First-principles data

Q: What does HSE06 give for In incorporated on the Zr sublattice in monoclinic ZrO2 (#14) (M_tot = 1 μ_B at q = 0, M_tot = 0 μ_B at q = -1) (remark: the same atoms are lower as another defect; such values missed their lab check)?
A: The effective phonon energy (charge 0, along the 0/-1 configuration coordinate) is 33 meV, the relaxation energy (charge -1, from the geometry of charge 0) is 1.50 eV, the Huang Rhys factor (charge -1, from the geometry of charge 0) is 36, the effective phonon energy (charge -1, along the 0/-1 configuration coordinate) is 37 meV and the emission width at 0 K (electron capture at charge 0) is 0.66 eV.

Task: estimate the DD-r2SCAN result for Li incorporated on the Hf sublattice in baddeleyite-type HfO2 (net spin moment: 0 μB for charge -1, 1 μB for charge -2, metastable defect configuration for charge -2) (remark: one charge is never the lowest (negative U); one vibration describes it poorly; such values missed their lab check).
Answer: effective phonon energy (charge -1, along the -1/-2 configuration coordinate) 92 meV, Huang Rhys factor (charge -2, from the geometry of charge -1) 110 and effective phonon energy (charge -2, along the -1/-2 configuration coordinate) 36 meV